Computed values

At the BEEF-vdW level, neutral v_{C} (next to 4 Nb and 2 Ti) in Ti3Nb3C2N4 [Pm, no. 6] (24-atom supercell) shows a DOS within ~0.4 eV of EF of 0.414 states/eV per atom.
At the r2SCAN meta-GGA level, Al2NAs [Pmn2_1, no. 31] shows a DOS within ~0.4 eV of EF of 0.058 states/eV per atom.
At the HSE06 hybrid DFT level, Li4CaSc3 [Cmmm, no. 65] shows a DOS within ~0.4 eV of EF of 0.877 states/eV per atom, a Voigt–Reuss–Hill shear modulus of 14.52 GPa, a Young's modulus E in the Hill approximation of 37.62 GPa, a maximum zone-centre phonon frequency ω_max of the modelled cell of 355.2 cm-1, a Hill-averaged Poisson ratio of 0.296 and a longitudinal sound speed in the polycrystalline material of 5.272 km s⁻¹.
According to DFT (PBEsol), neutral v_{Ag} (next to 6 Ag and 6 Cu) in Ag6Cu5Al [Amm2, no. 38] (36-atom supercell) has a DOS within ~0.4 eV of EF of 0.316 states/eV per atom.
According to SG4, neutral v_{Al} (next to 10 Al and 2 Cu) in CuAl7 [Fm-3m, no. 225] (64-atom supercell) has a DOS within ~0.4 eV of EF of 0.393 states/eV per atom.
According to r2SCAN meta-GGA, Co substituting for Fe (site 3 of 3) in Fe3PdNi4 [Pmma] (1 in 12) has a DOS within ~0.4 eV of EF of 0.661 states/eV per atom, a spin polarization near the Fermi level of -58.77 %, a M_tot per cell of 47.18 μ_B and a maximum spin magnetic moment on a single atom of 3.193 μ_B.
According to HSE06 hybrid DFT, neutral C_{i} in HfZr3P4 [Pm-3m, no. 221] (32-atom supercell) has a DOS within ~0.4 eV of EF of 0.352 states/eV per atom.
At the DFT (PBEsol) level, SrAu10Al2 [P-1, no. 2] shows a DOS within ~0.4 eV of EF of 0.280 states/eV per atom.